When chromium at the carbon position in 4H-SiC (off-site Cr_C(k) center in the 4H lattice, similar to a vacancy-interstitial complex, q = +1, spin state 2S = 3) is calculated with HSE06 (partly with r2SCAN force constants) + T-matrix (remark: not checked against measurements; the defect's scattering is probably a little low; a charged defect's resonance can depend on the cell's size; leaves out scattering by the defect's spin or reorientation; from a small supercell, whose images affect the defect strongly), the lowest resonant phonon-scattering frequency (sharp or broad, from the scattering phase shifts) is 4.5 THz.

We ran PBEsol (partly with r2SCAN force constants) + T-matrix on interstitial Al in BN [F-43m] (charge +3) (remark: not checked against measurements; the defect's scattering is probably a little low; a charged defect's resonance can depend on the cell's size) and found that its lowest resonant phonon-scattering frequency (sharp or broad, from the scattering phase shifts) is 10 THz.